Calculated properties

WSeTe, sheet, +1% biaxial strain in its plane | LDA (remark: doubtful) | E_vac − E_CBM 4.2 eV
CdI2, freestanding sheet | PBEsol | E_vac − E_CBM 3.9 eV
MoS2, freestanding sheet, on the lattice of MoSe2 | PBEsol | E_vac − E_CBM 4.8 eV
ScSnSbTe4, freestanding sheet | r2SCAN (remark: doubtful) | E_vac − E_CBM 3.7 eV
GaAsP2, freestanding sheet, +1.5% uniaxial strain along a shortest lattice vector, other dimensions held | HSE06@PBE (remark: doubtful) | E_vac − E_CBM 5.0 eV
Ga5InTe5Se, freestanding sheet, +0.75% biaxial strain in its plane | PBE (remark: doubtful) | E_vac − E_CBM 4.1 eV
Bi2Te3, sheet | r2SCAN | E_vac − E_CBM 4.5 eV
In4SSe2Te3, freestanding sheet, on the lattice of Sb4SSe2Te3 | PBE (remark: doubtful) | E_vac − E_CBM 4.0 eV